DFT results

ωB97M-V//ωB97X-D3(BJ) predicts that the gas-phase dissociation TiHCl3⁺ (rearranged) → TiHCl2⁺ + Cl (remark: not checked against measurements; a ground state's spin is unsure) has an energy change on dissociation at 0 K of 3.88 eV. ωB97M-V//ωB97X-D3(BJ) predicts that the reaction GeFI⁺(g) → GeF(g) + I⁺(g) (remark: not checked against measurements) has an energy change on dissociation at 0 K of 3.82 eV. ωB97M-V//ωB97X-D3(BJ) gives gas-phase F⁻ elimination from CH2FCl⁻ (a complex of weakly interacting fragments) to form CH2Cl (remark: not checked against measurements) an energy change on dissociation at 0 K of 1.65 eV. ωB97M-V//ωB97X-D3(BJ) gives the dissociation of gas-phase NFCl2⁺ into NFCl⁺ and Cl (remark: not checked against measurements) an energy change on dissociation at 0 K of 1.95 eV. ωB97M-V//ωB97X-D3(BJ) predicts that the gas-phase dissociation Hdmamp⁺ → (CH3)2NCHC(CH3)2OH + H⁺ (parent molecule: 1-dimethylamino-2-methyl-2-propanol) (remark: not checked against measurements) has an energy change on dissociation at 0 K of 9.90 eV. ωB97M-V//ωB97X-D3(BJ) predicts that PHBr2⁻(g) → PHBr(g) + Br⁻(g) (remark: not checked against measurements) has an energy change on dissociation at 0 K of 0.97 eV. ωB97M-V//ωB97X-D3(BJ) predicts that the gas-phase fragmentation of precursor ion GeH3(SiH3)⁺ to product ion GeH3⁺ and neutral SiH3 (remark: not checked against measurements) has an energy change on dissociation at 0 K of 1.58 eV. ωB97M-V//ωB97X-D3(BJ) gives the gas-phase dissociation SnCl2(SMe2)⁻ (in loosely held pieces) → SnCl2⁻ + Me2S (remark: not checked against measurements) an energy change on dissociation at 0 K of 0.35 eV. ωB97M-V//ωB97X-D3(BJ) gives GeH(NH2)⁻(g) → Ge(NH2)(g) + H⁻(g) (remark: not checked against measurements) an energy change on dissociation at 0 K of 2.26 eV. ωB97M-V//ωB97X-D3(BJ) gives the gas-phase dissociation ZrEtCl3⁻ → ZrCl3⁻ + C2H5 (remark: not checked against measurements; a ground state's spin is unsure) an energy change on dissociation at 0 K of 2.62 eV. ωB97M-V//ωB97X-D3(BJ) gives the reaction AlH2(NH3)⁺(g) → AlH(NH3)(g) + H⁺(g) (remark: not checked against measurements) an energy change on dissociation at 0 K of 10.44 eV. ωB97M-V//ωB97X-D3(BJ) predicts that the gas-phase dissociation GaH(OEt)⁺ → Ga(OEt)⁺ + H (remark: not checked against measurements) has an energy change on dissociation at 0 K of 2.92 eV.